DFT results

HSE06 gives IrNbSi (space group Pnma) (r²SCAN geometry, b < a < c setting) an areal ballistic conductance for transport normal to the (111) plane of 0.156 ×10¹⁵ S/m².
CCSD(T)//ωB97X-D3(BJ) predicts that gas-phase negative ion formation via e⁻ + BCl<sub>2</sub>(PH<sub>3</sub>) → BCl(PH<sub>3</sub>) + Cl⁻ (remark: not checked against measurements; a ground state's spin is unsure; a ligand is only loosely held, with no true bond) has a thermochemical reaction threshold ΔE(0 K) of 0.56 eV.
HSE06 gives Pt on Hf's site in HfZrO4 (space group Pc) (an ordered alloy, in its lowest form at each charge) (remark: not checked against measurements) a relaxation volume ΔV<sub>rel</sub> of the +1 charge state, Fermi energy at the valence band edge of 2.9 Å³ and a relaxation volume in charge state +1 with the Fermi level at the conduction band minimum of 4.6 Å³.
HSE06 on r2SCAN geometries gives an H atom (neighbours Zn at 1.66 Å (which has 3 O), Zn at 1.92 Å (4 O); nearest O at 2.45 and 2.49 Å) at interstitial H (charge -1; as H on metal; nearest metals Zn at 1.7 Å, Zn at 1.9 Å, In at 2.5 Å, Zn at 2.6 Å and Zn at 2.7 Å) in In-Zn-O in the amorphous phase (In:Zn at. ratio 1:5) (remark: such values missed their lab check, which had only other elements; a learned potential made the glass; usually not the lowest form at this charge) a ²H C_Q of 0.063 MHz and an electric field gradient asymmetry parameter of 0.13.
r2SCAN+rVV10 predicts that a free-standing (001) slab of monoclinic (P21/c) HfO<sub>2</sub> with 6 cation layers (2×1 cell, bare, doped with 1 Ti for Hf per 53 Å² cell, dopants in the outermost cation layer) (remark: not checked against measurements) has a ΔE<sub>sol</sub> (host + rutile TiO<sub>2</sub> → doped host + monoclinic HfO<sub>2</sub>) of -0.313 eV per Ti and a doping-induced shift of the dopant-side vacuum level relative to the far-side vacuum level of 0.03 eV.
r2SCAN+rVV10 predicts that SiBr<sub>4</sub> on unpassivated, bare Ru(0001) (not dissociated, surface concentration 0.99E14 cm-2) (remark: at best metastable, as a reacted form is lower in r2SCAN+rVV10) has a total Bader charge summed over the adsorbate atoms, net of nuclear charge of -0.13 e and an adsorbate-induced work function change of -1.00 eV.
r2SCAN+rVV10 predicts that Y–Ga co-doped polar o-phase Hf<sub>0.5</sub>Zr<sub>0.5</sub>O<sub>2</sub> (Pca2_1) with Y on 3.12% and Ga on 3.12% of cation sites, compensated by vacancies on 1.56% of O sites (relaxed lattice parameters and positions (zero stress), one Hf<sub>15</sub>Zr<sub>15</sub>YGaO<sub>63</sub> SQS, no configurational averaging) has a V/N<sub>cation</sub> of 33.58 Å³ and an average polar distortion amplitude per anion, measured from the fluorite positions of 0.263 angstrom.
PBEsol at r2SCAN's lattice gives As on Si's site next to interstitial N in diamond cubic Si (space group Fd-3m) (charge 0, Cs symmetry) a mean N–Si distance over 2 neighbors of the defect N atom in a 64-site cell with one k-point of 1.730 angstrom.
HSE06 predicts that Ti-doped tetragonal Hf<sub>0.5</sub>Zr<sub>0.5</sub>O<sub>2</sub> (P42/nmc) with 12.5% of the cation sites substituted (relaxed lattice parameters and positions (zero stress), one Hf<sub>14</sub>Zr<sub>14</sub>Ti<sub>4</sub>O<sub>64</sub> SQS, no configurational averaging) (remark: not checked against measurements; the tetragonal cell is distorted, and is tetragonal only on average) has a smallest of the three pseudocubic lattice parameters of 5.041 angstrom, a second-longest pseudocubic lattice parameter of 5.057 angstrom and a pseudocubic long-axis length of 5.253 angstrom.
LDA gives an anatase TiO<sub>2</sub> supercell of 16 formula units with 2 Ti replaced by Y and 1 O vacancy (most favorable arrangement found, cell and ions relaxed, space group Pm, axes referred to ideal anatase, a ≤ b) (remark: not checked against measurements; the anatase cell is probably only metastable; functionals disagree on whether it's polar; includes local shifts around the defects) a polar displacement parallel to a averaged over titanium sites of 0.000 angstrom, a mean polar off-centring of titanium along the b axis of 0.005 angstrom and a mean Ti polar displacement ⟨u<sub>c</sub>⟩ of 0.006 angstrom.
ωB97M-V//ωB97X-D3(BJ) gives the dissociation of gas-phase ZrH<sub>3</sub>⁺ into ZrH<sub>2</sub>⁺ and H (remark: not checked against measurements) an E<sub>diss</sub> at 0 K of 2.58 eV.
RPBE//PBE0-D3(BJ) predicts that the gas-phase reaction AlBr → Al + Br (remark: not checked against measurements) has a heat of reaction, ΔH, at 298 K of 412.9 kJ mol⁻¹.
r2SCAN+rVV10 gives the reaction Ru(dmpd)* + H2 → RuH* + Hdmpd on amorphous SiO2 with 4.1 OH per nm², carrying the product of O-H* + Ru(dmpd)2 → O-Ru(dmpd)* + Hdmpd (simulation cell cross-section 1.45 nm²) (remark: not checked against measurements; a spin crossing wasn't calculated; one patch of a glass that a learned potential made; the precursor's own reaction is doubtful; the slab has a lower form) a surface reaction barrier starting from the adsorbed state of 0.36 eV and a transition-state energy relative to the separated reactants of -0.25 eV.
ωB97M-V//r2SCAN+rVV10 predicts that AlCl3 on the (0001) face of β-Si3N4 carrying 6.0 Si–H and 6.0 NH per square nanometre (adsorbed without dissociation, 0.67/nm²) (remark: not checked against measurements) has an adsorption energy with respect to 1/2 Al<sub>2</sub>Cl<sub>6</sub>(g) of -0.97 eV.
HSE06 gives Al-for-B substitution in a suspended h-BN monolayer (remark: such values missed their lab check) a (0/−) thermodynamic transition level above the valence band edge of 4.69 eV and a (0/-1) charge transition level relative to the vacuum level of -1.88 eV.
binary-encounter-Bethe (BEB) theory on Hartree-Fock orbitals with an ωB97M-V threshold gives gaseous SeBr (name: selenium monobromide) (remark: not checked against measurements) a total cross section for ionization by electron impact at 10 eV of 0.119 Å², a total cross section for ionization by electron impact at 12 eV of 0.628 Å², a total cross section for ionization by electron impact at 15 eV of 1.95 Å², a total cross section for ionization by electron impact at 20 eV of 4.08 Å², a total cross section for ionization by electron impact at 30 eV of 6.46 Å² and a total cross section for ionization by electron impact at 50 eV of 8.00 Å².
r2SCAN+rVV10 predicts that a shorted capacitor of polar (Pca21) ZrO2 (111) between V-ended VN(111) electrodes (6 cation planes thick, rock-salt VN strained to fit the film, abrupt single-domain model, polarization counted from cubic fluorite) (remark: not checked against measurements; the film became distorted at an interface) has a bulk value of the average out-of-plane cation–anion polar shift of 0.17 angstrom.
ωB97X-D3(BJ) gives gaseous ZrCl2(NMe2)2⁺ (doublet, cation of: dichlorobis(dimethylamido)zirconium) a N–Zr–N interatomic angle of 95 deg.
r2SCAN gives B-doped layered hexagonal GaN (20.8% of cation sites, layers held flat) (relaxed lattice parameters and positions (zero stress), one Ga<sub>38</sub>B<sub>10</sub>N<sub>48</sub> SQS, no configurational averaging) (remark: the same calculation in HSE06 missed its lab check) a calculated energy gap (counting any defect levels) of 2.1 eV.
ωB97M-V/SMD//B3LYP-D4 gives the aqueous cleavage of the Ge-Si bond of Ge(SiH3)(OH)2-SiH3 (a cluster model of SiGe) by H3PO4 (3 further explicit waters, etchant at 1 mol/L, direct path with no adduct) (remark: this method missed its lab check; ωB97M-V's barriers for Ge and SiGe are far above those from measured etch rates) a gas-phase electronic term ΔE‡_gas of the Gibbs energy of activation at 25 °C of 18.1 kJ mol⁻¹, a continuum solvation component of the Gibbs free energy barrier at 25 °C of 86.9 kJ mol⁻¹, a ZPE contribution to ΔG‡ at 25 °C of -10.0 kJ mol⁻¹, a thermal enthalpy term ΔH‡_therm of the Gibbs energy of activation at 25 °C of -6.9 kJ mol⁻¹ and an entropic contribution (−TΔS‡) to the Gibbs free energy of activation at 25 °C of 70.7 kJ mol⁻¹.
HSE06 on r2SCAN geometries predicts that a Ga atom (neighbours O at 1.83, 1.86, 1.87 and 1.87 Å; nearest metal Ga at 2.78 Å; 4.01 Å from the defect) at an O vacancy (charge +1; the missing O was bonded to 3 Ga; nearest metals Ga at 1.7 Å, Ga at 2.0 Å, Ga at 2.3 Å, Ga at 3.1 Å and Ga at 3.6 Å) in glassy Ga<sub>2</sub>O<sub>3</sub> (remark: not checked against measurements; a learned potential made the glass; this method's Ga and In couplings were 30 to 70% too small in two measured radicals; the isotropic part lacks core polarization; this form is never the stable one in HSE06) has an isotropic ⁶⁹Ga hyperfine interaction A<sub>iso</sub> of 86.0 MHz, a principal hyperfine parameter A<sub>ii</sub>(⁶⁹Ga), smallest by absolute value of 83.0 MHz, a ⁶⁹Ga HFC tensor principal value of intermediate magnitude of 83.0 MHz and a principal ⁶⁹Ga HFCC (largest in magnitude) of 91.0 MHz.
PBEsol gives MgO in the rock-salt structure (stress-free, space group Fm-3m) (remark: not checked against measurements) a softest optical mode frequency at Γ (16 atoms per cell, LO-TO splitting not included) of 273 cm-1 and a highest optical phonon frequency at q = 0 (16-atom cell, no non-analytical correction) of 560 cm-1.
B2GP-PLYP-D3(BJ)//ωB97X-D3(BJ) predicts that the gas-phase ion-pair formation e⁻ + AcOEt → CH3CH2OCO⁺ + CH3⁻ + e⁻ (parent molecule: ethyl acetate) (remark: not checked against measurements) has a thermochemical reaction threshold ΔE(0 K) of 10.87 eV.
r2SCAN gives TiSi (space group Pnma) a bulk density of states at the Fermi energy of 0.239 states/(eV atom).